{"formula": "FeInF6", "sg": "R-3, #148", "xc": "GGA-PBEsol", "remark": "not the ground state", "elastic stiffness c44 [GPa]": 39.67, "highest spin magnetic moment among all atomic sites [μ_B]": 4.052, "Voigt-Reuss-Hill Poisson ratio ν_VRH": 0.012, "polycrystalline longitudinal sound velocity [km/s]": 3.522, "aggregate shear-wave velocity VS [km/s]": 2.475, "θD from the mean sound velocity [K]": 330.8}
{"formula": "CaMg5P4", "sg": "P-3m1, #164", "case": "biaxially strained by +0.8% in the (0001) plane", "xc": "GGA-PBEsol", "V/N [Å³/atom]": 20}
{"formula": "Sn3GeS2Se6", "sg": "P3m1, #156", "xc": "r²SCAN+D3(BJ)", "frequency of the lowest Γ-point optical mode (negative values denote imaginary frequencies) [1/cm]": 15.75}
{"formula": "Y2AsO2", "sg": "I4/mmm, #139", "xc": "HSE06 hybrid DFT", "elastic stiffness c33 [GPa]": 143.2, "elastic stiffness c44 [GPa]": 11.35, "Voigt-Reuss-Hill Poisson ratio ν_VRH": 0.348, "polycrystalline longitudinal sound velocity [km/s]": 4.778, "aggregate shear-wave velocity VS [km/s]": 2.309, "θD from the mean sound velocity [K]": 293.8}
{"formula": "InBiO4", "sg": "Cmmm", "xc": "HSE06 hybrid DFT", "computed minimum vertical band gap [eV]": 0.965, "harmonic mean of the directional hole effective masses [m_0]": 1.510}
{"formula": "Rb2HfCl2I4", "sg": "C2/m, #12", "xc": "HSEsol", "remark": "doubtful", "me* [m_0]": 1.13}
{"formula": "In3GaAsSb3", "sg": "R3m, #160", "xc": "PET-OMat-S (machine-learned potential)", "V/N [Å³/atom]": 33}
{"formula": "AgHg2GaTe4", "sg": "I-42m, #121", "xc": "DFT-LDA", "E_f [eV atom⁻¹]": -0.2}